Computed values

crystal	symmetry	theory	calculated difference between the minimum direct gap and the fundamental gap with the TASK functional [eV]
MgCdTeS	P3m1	TASK	0.00
Ca$_2$PtN$_2$	Immm	TASK	0.82
antifluorite Mg2Ge	Fm-3m	TASK	1.87
AgHg2InS4	Pmn21	TASK	0.00